Computed values

[HSE06 hybrid DFT] near-interface Ga dangling bond (three N neighbours) with an extra H, Si₃N₄ on polar-face GaN, interface 1 (Si₃N₄ on Ga-polar GaN(0001)), 0.6 Å into the GaN (remark: one site in one model; the defect moves or rebonds away from this site; a lower structure may be missing; not checked against measurements): dissociation energy to interstitial H 4.9 Å inside the GaN, Fermi level at the bottom of the GaN conduction band = 1.99 eV